First-principles data

ωB97M-V/C-PCM//B3LYP-D4 gives Hf(OSiH3)2(OH)-OSiH3 (cluster model of hafnium silicate) undergoing acid hydrolysis of its Hf-O bond by H3O⁺ in water (3 further explicit waters, etchant at 1 mol/L, hydrolysis) (remark: this method missed its lab check; the metal has fewer neighbors than in many solids, so may react far more easily than its film; the metal may hold too few waters; ωB97M-V's barriers on metals are below measured ones; forms with a further bridge, which can be much lower, were left out) a Gibbs energy barrier at 25 °C (largest rise from the reactants or any minimum reached first) of 49.1 kJ/mol and a log10 of the Eyring rate per bond in s⁻¹ (25 °C, 1 mol/L of etchant) of 4.2.
LC-ωPBE-D3(BJ)/SMD//B3LYP-D4 predicts that the Si-N bond-breaking reaction in wet etching of silicon nitride by aqueous F⁻ (cluster model Si(NH2)2(OH)-NHSiH3) (1 further explicit water, etchant at 1 mol/L, associative path) (remark: this method missed its lab check; with so few waters the barrier may be far off; ωB97M-V's Si-N barriers are far below those from measured etch rates) has a Gibbs energy barrier at 25 °C (largest rise from the reactants or any minimum reached first) of 53.4 kJ/mol and a log10 of the Eyring rate per bond in s⁻¹ (25 °C, 1 mol/L of etchant) of 3.4.
PBE0-D3(BJ)/SMD//B3LYP-D4 gives Si–C bond breaking by OH⁻ ions in aqueous solution for Si(OH)3–C6H5, a cluster model of an unexposed or plasma-treated low-k dielectric film (3 further explicit waters, etchant at 1 mol/L, associative path) (remark: this method missed its lab check; B3LYP-D4 and ωB97M-V disagree, so the saddle may be misplaced) a Gibbs energy barrier at 25 °C (largest rise from the reactants or any minimum reached first) of 121.3 kJ/mol and a log10 of the Eyring rate per bond in s⁻¹ (25 °C, 1 mol/L of etchant) of -8.5.
ωB97M-V/SMD//B3LYP-D4 predicts that Si-Si bond cleavage in SiH(SiH3)2-SiH3 (a cluster model of silicon) by HF in aqueous solution (2 further explicit waters, etchant at 1 mol/L, direct path with no adduct) (remark: this method missed its lab check) has a Gibbs energy barrier at 25 °C (largest rise from the reactants or any minimum reached first) of 134.6 kJ/mol, a log10 of the Eyring rate per bond in s⁻¹ (25 °C, 1 mol/L of etchant) of -10.8 and a log10 of the second-order Eyring rate constant per bond in L mol⁻¹ s⁻¹ (25 °C, dilute limit) of -10.8.